{"compound": "PbGe", "space_group": "No. 186", "system": "-0.75% isotropic strain within the (11-20) plane", "method": "DFT-r2SCAN", "a-axis length [Å]": 4.449, "lattice parameter c [Å]": 7.299, "ρ [g/cm³]": 7.380, "mean nearest-neighbour (NN) spacing [Å]": 2.728, "minimum first-shell distance around Pb [Å]": 2.728, "longest Pb bond length in the first coordination shell [Å]": 2.743}